formula & symmetry & system & functional & remark & result & experiment \\
\hline
TaAs2 & C2/m & - & GGA-PBEsol & - & formation enthalpy -0.52 eV/atom & - \\
TiMoTe4 & - & ultrathin sheet & optB86b-vdW & doubtful & work function Φ 5.12 eV & - \\
TaW2C3 & P-6m2 & neutral carbon vacancy (next to 6 W), 24-atom cell, from the pure elements & PET-OMat-S (machine-learned potential) & - & formation energy E_f 2.68 eV & - \\
α-stannous oxide & - & copper substitutional on tin, under -0.75% of biaxial strain in the (001) plane, 1 in 16 & PBE+D3(BJ) & - & unit-cell parameter a 3.808 angstrom; c-axis lattice parameter 4.773 angstrom; average nearest-neighbor distance at the 4-coordinate dopant site 1.971 angstrom; volume change per atom -0.143 % & - \\
Hf2S3Se & Cm & - & LDA & doubtful & m_e* 0.49 m_e & - \\
BiSbTe3 & R3m & ultrathin sheet, 1 layer & PBE+D3(BJ) & - & electron affinity 4.27 eV & - \\
(11-20)-oriented HfSiC2 surface & P3m1 & 5.0 Å film & PET-OMAD-S+D3(BJ) (machine-learned potential) & - & surface energy σ 2.21 J m⁻² & - \\
ordered Ge0.5Si2.5N4 & Pm & oxygen substitutional on nitrogen (site 6 of 8), 1 in 24 & HSE & - & theoretical widest gap in the density of states around E_F 4.658 eV; theoretical occupied-unoccupied gap 0.000 eV & - \\
K & - & (001) film, about 8 Å thick & rSCAN & - & work function Φ 2.24 eV & - \\
Ga3PAsSb & Cm & (010) surface, 6.1 Å film & PET-OMAD-S (machine-learned potential) & - & surface energy σ 0.65 J m⁻² & - \\
FeSi & - & (001) film, about 9 Å thick & GGA-PBE & doubtful & work function Φ 4.40 eV & - \\
Sn2GeCSi8 & Cm & - & LAK & - & N(E) within ~0.4 eV of E_F 0.068 states/eV per atom & - \\
boron nitride (BN) & Fmm2 & ultrathin sheet, 3 layers & HSE06@PBE & - & electron affinity 1.39 eV & BN (cubic, F-43m): electron affinity = -0.3 eV \\
titania (TiO2) & I4/mmm & indium substitutional on titanium, 12.5% In & LDA & - & unit-cell parameter a 8.681 angstrom; c-axis lattice parameter 3.788 angstrom; average nearest-neighbor distance at the 4-coordinate dopant site 2.027 angstrom; volume change per atom 3.639 % & - \\
ordered Hf0.5Ti0.5Si & Pmc2_1 & - & LDA & doubtful: it includes the strain energy of another functional's geometry & formation enthalpy -0.85 eV/atom & - \\
lanthanum yttrium oxide (LaYO3) & C2/m & - & r²SCAN & - & formation enthalpy -3.79 eV/atom & - \\
(11-20)-oriented ordered Si0.5Ge0.25Sn0.25 surface & P3m1 & 4.1 Å film, hydrogen-capped & r²SCAN & - & E_vac − E_VBM 5.66 eV & - \\
ordered Ta0.5Nb0.5S0.5Se1.5 & P3m1 & tellurium substitutional on selenium (site 2 of 6), 1 in 18 & vdW-DF-C09 & doubtful & N(E) within ~0.4 eV of E_F 0.687 states/eV per atom & - \\
MgAl5 & C2/m & (010) surface, 4.4 Å film & r²SCAN & - & surface energy σ 0.98 J m⁻² & - \\
(11-20)-oriented AuAgI2 surface & R3m & 9.1 Å film & GGA-PBEsol & doubtful: the cells may differ in a second way, such as a distortion that only some of them made, so their differences needn't come from the stated change & theoretical energy gap 1.85 eV & - \\
zinc-blende indium(III) phosphide & - & neutral phosphorus vacancy, 32-atom cell & GGA-PBEsol & doubtful & net magnetic moment of the simulation cell (spin only) 0.309 μB; maximum local spin moment 0.013 μB & - \\
InGaO3 & R3c & - & GGA-PBEsol & - & bulk modulus K 175 GPa & - \\
(010)-oriented marcasite iron ditelluride surface & - & 12.3 Å film & GGA-PBE & doubtful: it includes the strain energy of another functional's geometry & surface energy σ 0.83 J m⁻² & - \\
sodium tantalum oxide (NaTaO3) & R3c & (11-20) slab, 8.2 Å film & r²SCAN & - & electron affinity 3.43 eV & - \\